Calculated properties

gaseous Cu(acac)(NH3) (name: (acetylacetonato)(ammine)copper) was studied in binary-encounter-Bethe (BEB) theory on G0W0 levels//ωB97X-D3(BJ) (remark: not checked against measurements), where its peak value of the total electron ionisation cross-section Q_ion equals 24.5 Å² and its electron energy at the ionization cross section maximum equals 85 eV.